Sc2Pd2Pb [P4/mbm] | vdW-DF-C09 | mean density of states in a window of roughly ±0.4 eV centred on E_F: 0.560 states/eV per atom
tetragonal ordered Mg3In0.5Al0.5 [P4/mmm, No. 123] | DFT (PBEsol) | mean density of states in a window of roughly ±0.4 eV centred on E_F: 0.425 states/eV per atom | VRH shear modulus G: 17.39 GPa | VRH Young's modulus: 46.12 GPa | elastic constant C11: 67.71 GPa | elastic constant C12: 35.04 GPa | elastic constant C13: 29.64 GPa
tetragonal MgRh2PtB [P4/mmm, No. 123], substitutional C on the B site, 1 out of 8 | DFT (r2SCAN) | cell parameter a: 4.089 Å | c-axis length: 4.107 Å | mean dopant-site bond length (CN = 6): 2.025 Å | change in average atomic volume: -0.234 %
monoclinic TaMoReS6 [Cm, No. 8] | r2SCAN+D3(BJ) | m_h* (harmonic average over directions): 0.846 m0
scheelite calcium tungstate, substitutional Ru on the Ca site, 1 out of 8 | hybrid DFT (HSE06) | cell parameter a: 5.255 Å | c-axis length: 11.35 Å | mean dopant-site bond length (CN = 8): 2.433 Å | change in average atomic volume: -0.761 %
rhombohedral Na2LaO6I [R-3, No. 148], substitutional Cl on the O site, 1 out of 18 | DFT-LDA (remark: doubtful: it includes the strain energy of another functional's geometry) | energy of substitution: 0.5 eV
tetragonal Ca2Pt4Zn3Ga [P-4m2, No. 115], neutral native Ca interstitial, 30-site supercell, all Δμ = 0 relative to the elemental phases | DFT (r2SCAN) | defect formation enthalpy ΔH_f: 2.2 eV
trigonal BaZn2Sb2 [P-3m1, No. 164] | DFT (r2SCAN) | theoretical VBM–CBM gap: 0.0 eV
monoclinic Nb2WMo2S10 [Cm, No. 8] | HSE06+D3(BJ) (remark: doubtful: it includes the strain energy of another functional's geometry) | formation energy: -1.1 eV per atom
tetragonal Ca2Rh [I4/mcm, No. 140], neutral Rh vacancy, 24-site supercell | hybrid DFT (HSE06) | mean density of states in a window of roughly ±0.4 eV centred on E_F: 0.455 states/eV per atom
trigonal Na2ThP2 [P-3m1, No. 164] | r2SCAN-L | theoretical VBM–CBM gap: 1.6 eV
monoclinic Ca2W2N5 [C2/m, No. 12], (001)-oriented surface, d_slab = 11.4 Å | optB88-vdW | workfunction: 3.1 eV
CdHgS2 [I-42d], In substituting for Cd, 1 in 8 | DFT (PBEsol) | energy of substitution: 0.4 eV
zinc blende aluminum phosphide [F-43m, No. 216], substitutional vanadium on the Al site, 1 out of 27 | DFT (PBEsol) | energy of substitution: 1.7 eV
orthorhombic ordered InP0.2As0.6Sb0.2 [Imm2, No. 44] | DFT (PBEsol) | Θ_D (elastic): 233.5 K
tetragonal Mg2Rh2Si [P4/mbm, No. 127], (100)-oriented surface, d_slab = 6.1 Å | hybrid DFT (HSE06) | workfunction: 3.7 eV
CdI2-type silicon disulfide [P-3m1, No. 164] | DFT-LDA | conduction-band effective mass: 0.35 m0
monoclinic SnSeO5 [C2/c, No. 15] | MACE-MPA-0 (machine-learned potential) | volume per atom: 15 Å3/atom
Nb8AsP7 [P1], neutral Nb vacancy (site 1 of 5), 32-atom cell | DFT (r2SCAN) | average displacement of first-nearest-neighbor atoms away from the defect site: -0.009 Å | greatest distance moved by any host atom: 0.139 Å
tetragonal LiCd2GaSe4 [I-4, No. 82], substitutional Pb on the Li site, 1 out of 4 | vdW-DF3-opt2 (remark: doubtful: it includes the strain energy of another functional's geometry) | energy of substitution: 3.0 eV
tetragonal Ra2TeH2 [I4/mmm, No. 139], (101)-oriented surface, d_slab = 8.5 Å | DFT (PBEsol) | IP: 2.7 eV
monoclinic Sc6GeTe5 [C2/m, No. 12] | DFT (PBEsol) | lowest ω_opt(Γ) (< 0 if imaginary): 55.88 1/cm
tetragonal Ti2Rh [I4/mmm, No. 139] | HISS | mean density of states in a window of roughly ±0.4 eV centred on E_F: 0.327 states/eV per atom
HfPd4Al3 [R-3m], Ta substituting for Hf, 1 in 4 | DFT (PBEsol) | mean density of states in a window of roughly ±0.4 eV centred on E_F: 0.471 states/eV per atom